As measured, MgSiP2 (I-42d) has a density of 2.3 g/cm³ (chalcopyrite, 298 K, X-ray). According to r2SCAN+rVV10, chalcopyrite MgSiP2 (#122) has a density of 2.29 g/cm³, an energy above competing phases of -79 meV/atom and a cohesive energy of 3.95 eV/atom.
According to r2SCAN, Ga4V2Er (#139) has a density of 8.17 g/cm³, an energy above competing phases of 9 meV/atom and a states at Fermi level of 0.47 per eV per atom.
At the r2SCAN+rVV10 level, KNaPo2 (P63/mmc) shows a density of 5.04 g/cm³, an energy above competing phases of 92 meV/atom and a cohesive energy of 2.47 eV/atom.
At the r2SCAN level, YAg (Pm-3m) shows a density of 6.86 g/cm³, an energy above competing phases of -55 meV/atom, a cohesive energy of 3.82 eV/atom and a states at Fermi level of 0.56 per eV per atom.
According to r2SCAN+rVV10, Zr2SrTeS3 (#139) has a density of 4.74 g/cm³, an energy above competing phases of 66 meV/atom, a cohesive energy of 5.53 eV/atom and a states at Fermi level of 0.19 per eV per atom.
At the r2SCAN+rVV10 level, Ca3Mg5Cu2P6 (P3m1) shows a density of 2.97 g/cm³, an energy above competing phases of 38 meV/atom and a cohesive energy of 3.80 eV/atom.
In experiments on AlLa3 (Pm-3m), the density is 5.576 g/cm³ (cubic, X-ray density). According to r2SCAN+rVV10, AlLa3 (#221) has a density of 6.06 g/cm³, an energy above competing phases of 38 meV/atom, a cohesive energy of 4.33 eV/atom and a states at Fermi level of 1.41 per eV per atom.
According to r2SCAN, AuRbF6 (#205) (non-spin-polarized) has a density of 4.94 g/cm³ and a cohesive energy of 2.87 eV/atom.